Simulation summary

SrGa₆ (space group No. 221) by LAK (remark: doubtful: it includes the strain energy of another functional's geometry) → enthalpy of formation -0.02 eV/atom
Rh₂₁PdPt₂ (space group No. 71) by r2SCAN meta-GGA → electronic density of states near the Fermi level (within about 0.4 eV) 1.431 states/eV per atom
FeCo₄Pt (space group No. 191), +4.5% [0001]/[11-20] shear strain by HSE06 hybrid DFT → electronic density of states near the Fermi level (within about 0.2 eV) 0.311 states/eV per atom, spin polarisation in the vicinity of the Fermi level -30.09 %, highest spin magnetic moment among all atomic sites 3.334 μB
Ag₃In₂ (space group No. 164) by r2SCAN meta-GGA → average volume per atom 21.1 Å³ per atom
ZnS (space group P3m1), -2.4% biaxial strain in the (11-20) plane by r2SCAN meta-GGA → ε⊥ (normal to the (11-20) plane) 2.042 %
Nb₈Ni₃Pt (space group No. 12) by MACE-MPA-0 (machine-learned potential) → bulk elastic modulus 191 GPa
TiWSe₄ (space group No. 10) by revTPSS (remark: doubtful: it includes the strain energy of another functional's geometry) → enthalpy of formation -0.73 eV/atom
ZnI₂, sheet by DFT (PBEsol) → hole effective mass (harmonic mean over directions) 0.426 m_e